crystal; space group; system; functional; remark; result
YSc2Pd4Zn; R-3m; Lu substituting for Y, 1 in 4; BEEF-vdW; -; near-Fermi-level density of states (DOS, window half-width ≈ 0.4 eV) 0.641 states/eV per atom
NiAs-type aluminium arsenide; P6₃/mmc, #194; Fe substituting for Al, site fraction 1/18; r²SCAN; -; "near-Fermi-level density of states (DOS, window half-width ≈ 0.4 eV) 0.222 states/eV per atom; degree of spin polarisation around EF -2.14 %; total magnetization of the cell 3.132 μB; maximum local spin moment 3.028 μB"
tetragonal stannic sulfide; I-42d, #122; Sb substituting for Sn, site fraction 1/10; LAK; doubtful: it includes the strain energy of another functional's geometry; substitutional energy 1.7 eV
Pd7CuP2; Fmmm; Au substituting for Pd (12-fold site), 1 in 21; GGA-PBEsol; doubtful: it relaxed to a cell whose proportions differ from the given one's by over 8%; substitutional energy 0.0 eV